First-principles data

Within HSE06+D3, the cadmium indium tin arsenide CdIn₂SnAs₄ [I-42m] is found to have a volume of 27.2 Å³ per atom.

KZn3InSe5 [P212121] was studied in DFT (r2SCAN), where its volume equals 25.2 Å³ per atom.

Within DFT (r2SCAN), NaCdZn2GaSe4S [P212121] is found to have a volume of 23.7 Å³ per atom.

Within DFT (r2SCAN), the silver gold arsenide Ag₇Au₈As [I4/mmm] is found to have a volume of 17.5 Å³ per atom.